Computed values

Compound; Symmetry; Functional; Remark; Result
ordered Hf0.875Ti0.125O2; P1, #1; r²SCAN; -; "shear modulus of elasticity 102 GPa; Young's modulus of elasticity 252 GPa; Poisson's ratio 0.24; mass per unit volume 9.78 g/cm^3; bulk modulus B 147 GPa; universal anisotropy factor AU 0.85"
Y2Ir4Ga3Al; P-4m2, #115; r²SCAN; -; "average Bader volume of Y 15.2 Å³; average Bader volume of Ir 25.6 Å³; average Bader volume of Ga 13.2 Å³; average Bader volume of Al 6.8 Å³"
Cd(H2PO3)2·H2O; P-1, #2; r2SCAN with spin–orbit coupling; -; r2SCAN gap with SOC 5.82 eV
Ti2PdAl3; P63/mmc, #194; r²SCAN; -; "volume scaling exponent of the magnetic moment 1.44; bulk modulus B 131 GPa"
ScPdZnIn; F-43m, #216; r²SCAN; -; "small-sphere absorption in water over the 400–700 nm range 19 μm²/μm³; small-sphere absorption in water over the 700–1350 nm range 4.1 μm²/μm³"
Sc3PdAl3Si2; P-62m, #189; r²SCAN; -; "average Bader volume of Sc 11.4 Å³; average Bader volume of Pd 31.2 Å³; average Bader volume of Al 9.8 Å³; average Bader volume of Si 29.3 Å³"
Sc(OH)3; R-3, #148; r2SCAN shifted to the HSE06 gap; -; "refractive index at 589 nm (E ⊥ c) 1.71; nc(589 nm) 1.72"
Ra2GdCu2CoO7; Pmmm, #47; r2SCAN+U; -; "per-atom electron population of the occupied Co(3d) states 7.1; mean energy of the filled cobalt 3d states measured from the valence band edge -3.70 eV; per-atom electron population of the occupied O(2p) states 5.1; mean energy of the filled oxygen 2p states measured from the valence band edge -2.53 eV"
Ba2Mg2Ga; C2/c, #15; r²SCAN; -; "unscreened Drude ħω_p 1.94 eV; smallest principal value of unscreened ħω_p 1.44 eV; first (lowest) plasmon energy 8.95 eV; −Re(ε)/Im(ε) at a wavelength of 633 nm 0.17; αs (opaque sample) 43 %; visible light transmittance of a 10 nm film 29 %"
ScHfAs2; I41/amd, #141; r²SCAN; -; arsenic 4p band centre (filled states only, Fermi level at zero) -3.84 eV
MnPuO4(OH)2; Cm, #8; r2SCAN+U; -; "absolute value of eQV_zz/h at the hydrogen nucleus 0.180 MHz; highest-frequency H NQR line 0.143 MHz"
Sr6BiSb2As; P21/c, #14; r2SCAN+rVV10; -; "mean Bader effective charge QB of Sr 1.39 e; mean Bader effective charge QB of Bi -2.04 e; mean Bader effective charge QB of Sb -2.10 e; mean Bader effective charge QB of As -2.11 e"
La2Pd6SbP; Pmmn, #59; r²SCAN; -; product of resistivity and electron mean free path along the least favourable axis 28.3 ×10⁻¹⁶ Ω m²
Na2TiO3; C2/c; r²SCAN; -; "stiffness matrix element C44 28.9 GPa; stiffness matrix element C55 56.5 GPa; stiffness matrix element C66 47.4 GPa; stiffness matrix element C15 -11.3 GPa; stiffness matrix element C25 7.1 GPa; stiffness matrix element C35 -36.9 GPa"
YMg11; I41/amd; r²SCAN; -; product of resistivity and electron mean free path along the least favourable axis 27.3 ×10⁻¹⁶ Ω m²
MnPtCuZn; F-43m, #216; r²SCAN; -; "plasma energy ħω_p 4.66 eV; rms electron group velocity at EF 6.36 ×10⁵ m/s; ρ0λ product 15.2 ×10⁻¹⁶ Ω m²"
CsKSnTeSe2; P-1, #2; r2SCAN+rVV10; -; "dNN(Sn–Se) 2.48 Å; dNN(Sn–Te) 2.81 Å; dNN(K–Se) 3.28 Å; dNN(Cs–Se) 3.58 Å"
Fe3Pd13; Amm2, #38; r²SCAN; metallic, and in good metals electrons carry most of the heat; "Pugh's ratio B/G 3.00; longitudinal wave velocity 4.88 km/s; speed of sound (transverse waves) 2.34 km/s; average acoustic velocity 2.63 km/s; Debye temperature θD 321 K; κph,min 0.89 W/(m·K)"
ordered In0.5Ga0.5F2; C2/c, #15; r2SCAN with spin–orbit coupling; -; "spin splitting of the valence band 0.00 meV; spin-splitting parameter α of the valence band 0.00 eV Å; conduction-electron spin splitting 0.00 meV; spin-splitting parameter α of the conduction band 0.00 eV Å"
RbMgBrCl2; P4/mmm, #123; r2SCAN+rVV10; -; "per-atom electron population of the occupied Rb(4p) states 6.0; mean energy of the filled rubidium 4p states measured from the valence band edge -8.86 eV; per-atom electron population of the occupied Br(4p) states 5.8; mean energy of the filled bromine 4p states measured from the valence band edge -1.20 eV; per-atom electron population of the occupied Cl(3p) states 5.8; mean energy of the filled chlorine 3p states measured from the valence band edge -1.68 eV"
Fe2Pt8In; C2/m, #12; r²SCAN; -; "dNN(Fe–Pt) 2.65 Å; dNN(Pt–In) 2.75 Å"
NaAcCr2O8; I-4m2, #119; r²SCAN; -; "average Bader volume of Na 9.0 Å³; average Bader volume of Cr 7.1 Å³; average Bader volume of Ac 21.1 Å³; average Bader volume of O 17.5 Å³"
BaCu2Sn2; P4/nmm; r²SCAN; -; "real dielectric function ε1(633 nm) -5.2; imaginary relative permittivity (2nk) at 633 nm 9.2"
TbPt2Sn; P63/mmc, #194; r²SCAN; -; "electric field gradient Vzz at Sn 18.2 ×10²¹ V/m²; ηQ(Sn) 0.00"
Pb2NiPuO8; Cmmm, #65; r2SCAN+U; -; ΔEf -1.6 eV atom⁻¹
TbAgSn; P63mc, #186; r²SCAN; -; "reflectance at 450 nm 47 %; reflectance at 550 nm 55 %; reflectance at 633 nm 58 %; reflectance at 650 nm 57 %"
Rb2TcI6; Fm-3m; r2SCAN+rVV10; -; V/N 40 Å³/atom
TeSe2; C2, #5; r2SCAN+rVV10 shifted to the HSE06 gap; -; "theoretical absorption edge offset above Eg 0.09 eV; threshold energy for direct absorption of 10 per micrometer 1.71 eV; direct optical absorption coefficient α at λ = 589 nm 27 per μm; maximum theoretical PV efficiency for a 0.5-micrometer-thick absorber (direct absorption only) 29.5 %"
La2W3Si4; P21/c, #14; r²SCAN; -; "real dielectric function ε1(633 nm) 5.9; imaginary relative permittivity (2nk) at 633 nm 19"
CaIrGaSn; C2/m, #12; r²SCAN; -; incompressibility 76 GPa
ordered Mg0.5Hg0.5Se; P-4m2, #115; HSE06; -; "theoretical direct band gap 1.51 eV; theoretical band gap in the presence of spin-orbit coupling 1.39 eV; theoretical smallest direct gap including spin–orbit coupling (SOC) 1.39 eV"
C12H16O3; P-1, #2; r2SCAN+rVV10 shifted to the HSE06 gap; -; "n∞ 1.73; ion-clamped dielectric constant 2.98; index of refraction n for 589 nm light 1.78; zero-frequency electronic birefringence Δn(0) 0.363; birefringence Δn at 589 nm 0.450; Abbe value 16"